Si2CGe in P3m1 was studied in GFN1-xTB (tight binding), where its DOS within ~0.2 eV of EF equals 0.060 states/eV per atom.

Within r²SCAN, NiPtCuAl in F-43m is found to have a DOS within ~0.2 eV of EF of 0.483 states/eV per atom and a Fermi velocity averaged over the Fermi surface of 6.637 10⁵ m/s.

Within rSCAN, NiRu3Al3 in Cm is found to have a DOS within ~0.2 eV of EF of 0.636 states/eV per atom.

Within LDA (VWN), VAuZn2 in P4/mmm is found to have a DOS within ~0.2 eV of EF of 0.607 states/eV per atom and a Fermi velocity averaged over the Fermi surface of 3.900 10⁵ m/s.

Within LDA (VWN), Fe2CoCu in P2/m (+2.4% biaxial strain in the (001) plane) is found to have a DOS within ~0.2 eV of EF of 0.995 states/eV per atom, a Fermi velocity averaged over the Fermi surface of 2.641 10⁵ m/s, a spin polarization ratio near the Fermi energy of -58.92 % and a maximum local spin moment of 2.548 μ_B.

Within GGA-PBEsol, Ag3Cu3Sn2 in Pmm2 (-1.5% biaxial strain in the (100) plane) is found to have a DOS within ~0.2 eV of EF of 0.245 states/eV per atom and an average in-plane normal stress (+ tensile, − compressive) of -2.457 GPa.

Pd3NiGe2Si2 in Pm was studied in GGA-PBEsol, where its DOS within ~0.2 eV of EF equals 0.267 states/eV per atom.

InB3N2P2 in P3m1 was studied in GGA-PBEsol, where its DOS within ~0.2 eV of EF equals 0.098 states/eV per atom.

B2 ScAl in Pm-3m was studied in LDA, where its DOS within ~0.2 eV of EF equals 0.425 states/eV per atom and its Fermi velocity averaged over the Fermi surface equals 4.429 10⁵ m/s.

As2RuFeO6 in R3m was studied in vdW-DF-C09, where its DOS within ~0.2 eV of EF equals 0.634 states/eV per atom, its spin polarization ratio near the Fermi energy equals -18.62 % and its maximum local spin moment equals 3.660 μ_B.

Within GGA-PBEsol, CSi2 in P-3m1 is found to have a DOS within ~0.2 eV of EF of 0.217 states/eV per atom.

AgGaSeTe in Fmmm was studied in GGA-PBE (remark: doubtful), where its DOS within ~0.2 eV of EF equals 0.035 states/eV per atom.